Simulation summary

Task: estimate the r2SCAN result for the Mn-Fe-Bi compound Mn5FeBi6 in #148.
Answer: formation energy from the elements 0.0 eV per atom

Task: estimate the r²SCAN+rVV10 result for Pb7Bi4Se13 (lead bismuth selenide) in #12.
Answer: formation energy from the elements -0.6 eV per atom